According to MEAM (force field), MnCoNi2 in I4/mmm has a shear modulus (Hill average) of 74.04 GPa, a Young's modulus (Hill average) of 195.8 GPa, an elastic constant C11 of 245.9 GPa, an elastic constant C12 of 144.3 GPa, an elastic constant C13 of 152.7 GPa and an elastic constant C33 of 262.4 GPa.